Computed values

According to HSE06, the vacancy–F complex (v_Al–F_O) in α-alumina in #167 (charge 0, spin 1, about C1 symmetry, nucleus: Al with 6 O at 1.82 to 1.98 Å, 1.93 Å from the atom with the most spin) has an e²qQ/h of ²⁷Al of 3.18 MHz, an EFG asymmetry parameter η of 0.70, an atomic spin population (Voronoi partitioning) of -0.006 electrons, a s-projected spin magnetization within the atom's PAW sphere of -0.003 electrons, an integrated p spin density inside the atomic PAW sphere of -0.004 electrons and a d-orbital spin population in the atom's PAW sphere of -0.001 electrons. According to r2SCAN on HSE06 geometries, C on N's site in wurtzite AlN in P63mc (charge +1, spin 1, about C1 symmetry, nucleus: Al with 3 N at 1.85 Å and 1 C at 2.15 Å, 2.15 Å from the atom with the most spin) has an e²qQ/h of ²⁷Al of 17.0 MHz and an atomic spin population (Voronoi partitioning) of 0.067 electrons.